Crystal, Case, Functional, Ge-Si distance (bond to the leaving group) [Å]
the first intermediate in the aqueous oxidation of the Ge-Si bond of Ge(OH)3-SiH3 (a cluster model of SiGe) by H2O2 with HF, "3 further explicit waters, etchant at 1 mol/L, its parts already together, multistep oxidation; at this point: with the bond whole", B3LYP-D4/C-PCM, 2.805